Simulation summary

At the G₀W₀@r2SCAN level, tetragonal BaZrN2 (space group P4/nmm, no. 129) shows a theoretical difference between the direct and fundamental G0W0 band gaps without excitonic effects of 0.00 eV.